Computed values

crystal	space group	theory	result
Zr4O5N2	P1	r2SCAN meta-GGA	electron mass (at 11° from [1−1−1]) 0.82 m_e; electron mass (at 22° from the normal to the ac plane) 0.91 m_e; electron mass (at 8° from [101]) 1.4 m_e
SnCuNaS3	P2_1/m	r2SCAN meta-GGA	electron mass (along b) 0.23 m_e; electron mass (at 19° from a) 2.4 m_e; electron mass (at 19° from the normal to the ab plane) 3.1 m_e
CdCu2GeSeS3	Cm	r2SCAN meta-GGA	electron mass (at 7° from the normal to the ab plane) 0.12 m_e; electron mass (at 7° from a) 0.14 m_e; electron mass (along b) 0.15 m_e
C17H19N	P-1	r²SCAN+rVV10	electron mass (along a) 1.2 m_e; electron mass (normal to the ac plane) 4.4 m_e; electron mass (at 3° from c) 7.9 m_e
Ag3SiP7	P2_1/m	r2SCAN meta-GGA	electron mass (at 6° from the normal to the ab plane) 0.30 m_e; electron mass (along b) 0.42 m_e; electron mass (at 6° from a) 0.82 m_e
PuTlGeO5	P-1	r2SCAN meta-GGA	electron mass (at 4° from [01−1]) 11 m_e; electron mass (at 16° from [011]) 22 m_e
HgNd2O4	C2/m	r2SCAN meta-GGA	electron mass (at 16° from a) 0.79 m_e; electron mass (along b) 1.2 m_e; electron mass (at 16° from the normal to the ab plane) 3.1 m_e
OsCs2S4	P2_1/m	r²SCAN+rVV10	electron mass (along b) 3.5 m_e; electron mass (at 3° from a) 5.7 m_e; electron mass (at 3° from the normal to the ab plane) 11 m_e
CeTlGeS4	P-1	r²SCAN+rVV10	electron mass (at 3° from a) 3.9 m_e; electron mass (at 8° from the normal to the ac plane) 8.2 m_e; electron mass (at 8° from c) 10 m_e
HgBr2·H2O	Cmc2_1	r²SCAN+rVV10	electron mass (along a) 0.16 m_e; electron mass (along c) 1.0 m_e; electron mass (along b) 1.1 m_e
MoK6P4	P6_3mc	r²SCAN+rVV10	electron mass (in the ab plane) 1.6 m_e; electron mass (along c) 5.2 m_e
SbNS2Cl6	Immm	r²SCAN+rVV10	electron mass (along b) 0.46 m_e; electron mass (along a) 0.62 m_e; electron mass (along c) 0.94 m_e